DFT results

Ac₄CoCl₅ in Immm, (100) facet, 4.0 Å thin film
functional: GGA-PBEsol
calculated band gap: 0.00 eV

CsZnInP₂ in C2/m, (010) facet, 8.3 Å thin film
functional: HSE
calculated band gap: 1.32 eV

Ca₂NiCuSn₄ in Amm2
functional: BEEF-vdW
calculated band gap: 0.00 eV

BaSnF₆ in Fm3̄m, (001) facet, 4.5 Å thin film
functional: HSE
calculated band gap: 7.72 eV

Ru₄PdSi₅ in P4/mmm
functional: HSE
calculated band gap: 0.00 eV

SrSn2Te3 in C2/m, (010) surface, 6.8 Å film
functional: r²SCAN
calculated band gap: 0.00 eV

HfPtSi in Pnma
functional: r²SCAN+SOC
calculated band gap: 0.00 eV

ordered In₀.₂₅Ga₀.₇₅P₀.₂₅As₀.₇₅ in P1
functional: HSEsol
calculated band gap: 0.93 eV

cementite-type Cr₃C, (001) facet, 8.9 Å thin film
functional: GGA-PBEsol
calculated band gap: 0.00 eV

LiBaGaP₂ in C2/m, (100) facet, 10.8 Å thin film
functional: LDA
calculated band gap: 0.42 eV

HfCu₂Al in P6₃/mmc, (101̄0) facet, 10.8 Å thin film
functional: r²SCAN+SOC
calculated band gap: 0.00 eV

PdAu₃ in P6₃/mmc, (0001) facet, 9.4 Å thin film
functional: AM05
calculated band gap: 0.00 eV

Ag4In4TeSe7 in P1
functional: HSE12s
calculated band gap: 0.62 eV

YbNiAl in P6̄2m, (101̄0) facet, 5.7 Å thin film
functional: HSE
calculated band gap: 0.00 eV

ordered Sc₀.₂₅In₀.₅Ga₀.₂₅N in C2/m
functional: HSEsol
calculated band gap: 1.92 eV

Sr₆Te₂SeI₆ in C2/m
functional: rMS-RPBEl
calculated band gap: 3.28 eV